At the LDA level, Ni2In-type strontium difluoride shows an energy relative to the fluorite phase of 131.2 meV atom⁻¹.